DFT results

wurtzite AlN (P6₃mc), yttrium-titanium pair (Y_Al–Ti_Al), charge 0, spin 1/2, about Cs symmetry, nucleus: Ti with 4 N at 1.96 to 2.05 Å, part of the defect and with the most spin by r2SCAN on HSE06 geometries (remark: not checked against measurements) → quadrupole coupling eQVzz/h of ⁴⁷Ti -23.9 MHz
tetragonal SrTiO₃, substitutional technetium on the titanium site (Tc_Ti), charge 0, spin 3/2, about C1 symmetry, nucleus: Ti with 6 O at 1.88 to 2.05 Å, 3.9 Å from the atom with the most spin, mean of 3 alike by DFT-HSE06 (remark: not checked against measurements; some of the distortion may be the host's own) → quadrupole coupling eQVzz/h of ⁴⁷Ti 3.05 MHz, field-gradient asymmetry η 0.46
monoclinic HfO₂ (P2₁/c), nitrogen-titanium pair (Nᵢ–Ti_Hf), charge 0, spin 1/2, about C1 symmetry, nucleus: Ti with 7 O at 1.94 to 2.54 Å and 1 N at 2.04 Å, part of the defect, 2.04 Å from the atom with the most spin by r2SCAN on HSE06 geometries (remark: not checked against measurements; this charge is never the stable one) → quadrupole coupling eQVzz/h of ⁴⁷Ti 40.0 MHz
rutile (TiO₂), substitutional osmium on the titanium site (Os_Ti), charge +2, spin 1, about C2h symmetry, nucleus: Ti with 6 O at 1.90 to 2.10 Å, 3.65 Å from the atom with the most spin, mean of 2 alike by DFT-HSE06 (remark: not checked against measurements; the sign means little, as η is near 1) → quadrupole coupling eQVzz/h of ⁴⁷Ti -23.4 MHz, field-gradient asymmetry η 0.92
rock-salt MgO, titanium-boron pair (Ti_Mg–B_Mg), charge +2, spin 1/2, about C1 symmetry, nucleus: Ti with 6 O at 1.97 to 2.15 Å, part of the defect and with the most spin by DFT-HSE06 (remark: not checked against measurements) → quadrupole coupling eQVzz/h of ⁴⁷Ti 39.7 MHz, field-gradient asymmetry η 0.16
m-ZrO₂, oxygen-titanium pair (Oᵢ–Ti_Zr), charge +1, spin 1/2, about C1 symmetry, nucleus: Ti with 7 O at 1.87 to 2.35 Å, part of the defect, 2.98 Å from the atom with the most spin by DD-PBE0 on HSE06 geometries (remark: not checked against measurements) → quadrupole coupling eQVzz/h of ⁴⁷Ti 16.3 MHz
ordered Hf₀.₅Zr₀.₅O₂ (Pc), titanium-aluminum pair (Ti_Hf–Al_Zr), polar orthorhombic phase, Hf and Zr in alternate (001) planes, charge -2, spin 1/2, about C1 symmetry, nucleus: Ti with 6 O at 2.02 to 2.20 Å, part of the defect and with the most spin by PBEsol on HSE06 geometries (remark: not checked against measurements) → quadrupole coupling eQVzz/h of ⁴⁷Ti 41.2 MHz
zircon-type HfSiO₄, vacancy-titanium pair (Vac_O–Ti_Hf), charge -1, spin 1/2, about Cs symmetry, nucleus: Ti with 7 O at 2.11 to 2.27 Å, part of the defect and with the most spin by DD-PBE0 on HSE06 geometries (remark: not checked against measurements) → quadrupole coupling eQVzz/h of ⁴⁷Ti 61.1 MHz
4H-SiC, titanium-silicon pair (Ti_Si–Si_C), 4H polytype, charge +1, spin 1/2, on the quasi-cubic site of C and the quasi-cubic site of Si, about C3v symmetry, nucleus: Ti with 4 C at 1.97 to 2.16 Å and 4 Si at 2.49 to 2.57 Å, part of the defect, 2.49 Å from the atom with the most spin by DD-PBE0 on HSE06 geometries (remark: not checked against measurements) → quadrupole coupling eQVzz/h of ⁴⁷Ti 25.8 MHz